Computed values

- Ca1 Cl1 I1 (C2/m), P = 1.5 GPa: HSE06+D3 lowest optical-branch frequency at the BZ center (negative for an imaginary mode) 42.47 cm^-1
- Mg1 Pb2 S1 Se2 (Cmc21), keeping the MgHg2SSe2 lattice: PET-MAD-S 1.6 (machine-learned potential) lowest optical-branch frequency at the BZ center (negative for an imaginary mode) 28.75 cm^-1
- Be3 Cd1 S2 Te2 (Pm): PET-MAD-S 1.6 (machine-learned potential) lowest optical-branch frequency at the BZ center (negative for an imaginary mode) 59.33 cm^-1
- InB3N3As (R3m): r2SCAN meta-GGA lowest optical-branch frequency at the BZ center (negative for an imaginary mode) 45.73 cm^-1
- Co1 Ge2 Hf1 (P4/nmm), +4.5% (110) biaxial strain: DFT (PBEsol) lowest optical-branch frequency at the BZ center (negative for an imaginary mode) 79.92 cm^-1
- Cl6 Hg2 Mg1 (C2/m): PET-OMat-S+D3(BJ) (machine-learned potential) lowest optical-branch frequency at the BZ center (negative for an imaginary mode) 22.49 cm^-1
- O1 Se2 (C2): HSE06+D3 lowest optical-branch frequency at the BZ center (negative for an imaginary mode) 109.0 cm^-1
- Al1 Cu2 Ru1 (F-43m): DFT (PBEsol) lowest optical-branch frequency at the BZ center (negative for an imaginary mode) 174.2 cm^-1
- Br3 K2 Na1 (I4/mmm): DFT-LDA lowest optical-branch frequency at the BZ center (negative for an imaginary mode) 35.96 cm^-1
- AgInSTe (I212121): r2SCAN meta-GGA lowest optical-branch frequency at the BZ center (negative for an imaginary mode) 17.25 cm^-1, isotropic average of the lattice thermal conductivity tensor at 300 K 0.755 W m-1 K-1, Tr(κ_L)/3 at 300 K with zero isotopic mass variance 0.756 W m-1 K-1
- Cs1 K1 Na1 Sb1 (P-3m1), -3% strain applied along the [11-20] axis: HSE06 hybrid DFT lowest optical-branch frequency at the BZ center (negative for an imaginary mode) 33.30 cm^-1
- Br2 I1 K1 (R-3m): DFT-LDA lowest optical-branch frequency at the BZ center (negative for an imaginary mode) 63.73 cm^-1
- SrAuIn2Ge (I4mm): DFT (PBEsol) lowest optical-branch frequency at the BZ center (negative for an imaginary mode) 53.76 cm^-1, ab-plane electron-phonon resistivity at 300 K 13.87 μΩ·cm, c-axis resistivity due to electron-phonon scattering at 300 K 42.91 μΩ·cm, total EPC strength λ 0.323, average distance an electron travels between collisions at 300 K 13.32 nm
- Ti3S5Se (Cm), on the lattice of Hf3S5Se: r2SCAN+D3(BJ) lowest optical-branch frequency at the BZ center (negative for an imaginary mode) -76.67 cm^-1
- tantalum nitride (P-62m): r2SCAN meta-GGA lowest optical-branch frequency at the BZ center (negative for an imaginary mode) 149.3 cm^-1
- NbW4Mo (C2/m), at 6 GPa: DFT (PBEsol) lowest optical-branch frequency at the BZ center (negative for an imaginary mode) 154.3 cm^-1
- Ag2 S3 Se1 Si1 Zn1 (Cm), keeping the Ag2CdSiS3Se lattice: HSE06 hybrid DFT lowest optical-branch frequency at the BZ center (negative for an imaginary mode) 50.41 cm^-1
- Na2ZnHfSeS3 (Cm): PET-OMAD-S (machine-learned potential) lowest optical-branch frequency at the BZ center (negative for an imaginary mode) 64.98 cm^-1
- Nb1 O4 Tl3 (Imm2), P = 6 GPa: r2SCAN meta-GGA lowest optical-branch frequency at the BZ center (negative for an imaginary mode) 41.26 cm^-1, ε_∞ (isotropic average) 5.799, direction-averaged n(0) 2.408
- wurtzite beryllium oxide, -2% (10-10) biaxial strain: DFT (PBEsol) lowest optical-branch frequency at the BZ center (negative for an imaginary mode) 322.6 cm^-1, ε_∞ (isotropic average) 3.117, direction-averaged n(0) 1.766 [observed: unstrained BeO (P63mc): electronic permittivity 3 (optical dielectric constant); unstrained BeO (bromellite (wurtzite type), P63mc): refractive index 1.719 (at 589 nm)]
- Ac1 F6 Ga1 (R-3m), P = 4 GPa: r2SCAN meta-GGA lowest optical-branch frequency at the BZ center (negative for an imaginary mode) -81.97 cm^-1
- monoclinic lutetium oxide: PET-OMat-S (machine-learned potential) lowest optical-branch frequency at the BZ center (negative for an imaginary mode) 66.96 cm^-1
- B1 Ga3 In1 Sb5 (R3m): MACE-MPA-0 (machine-learned potential) lowest optical-branch frequency at the BZ center (negative for an imaginary mode) 28.99 cm^-1
- Ba2 O6 Pb1 Zr1 (Fm-3m), +1% strain along [111], no Poisson relaxation: DFT (PBEsol) lowest optical-branch frequency at the BZ center (negative for an imaginary mode) -102.1 cm^-1, ε_∞ (isotropic average) 5.251, direction-averaged n(0) 2.292, Δn (n_e − n_o) 0.008